Calculated properties

Formula  Symmetry  System  Method  Remark  Result
hexagonal AuHf4SiC2  P-6m2  cell parameters taken from Ta4AuSiC2  hybrid DFT (HSE06)  -  calculated band gap 0.00 eV
SrMnRhP2  I-4m2  -  PET-OMat-S (machine-learned potential)  without LO-TO splitting  highest zone-center phonon frequency 376 cm-1
rhombohedral ordered Ga0.25Al0.75As0.25Sb0.75  R3m  uniaxially strained by +3% along [1-100]  DFT (r2SCAN)  -  lowest optical phonon at the zone centre (negative if imaginary) 42.88 cm⁻¹
BaAgSi6  P4/mmm  on the lattice of BaAgGa6  HISS+SOC  doubtful  density of states within about 0.2 eV of the Fermi level 0.312 states/eV per atom